We ran r²SCAN on In on amorphous SiO2 (remark: a learned potential made the glass) and found that its effective metal work function is 3.84 eV, its Φm of the separated electrode is 3.90 eV and its unrelaxed work of separation is 0.039 J/m².